First-principles data

| compound | system | method | remark | isotropic ³¹P hyperfine coupling constant [MHz] | axial hyperfine parameter b of phosphorus-31 (with A∥ = a + 2b) [MHz] |
|---|---|---|---|---|---|
| 3C-GaP | Zr_Ga, charge -1, spin 1, about Td symmetry, nucleus: P with 4 Ga at 2.35 to 2.37 Å, 4.53 Å from the atom with the most spin, mean of 12 alike | DD-PBE0 on HSE06 geometries | a mean over unlike nuclei or directions; the isotropic part lacks core polarization | -1.44 | 0.59 |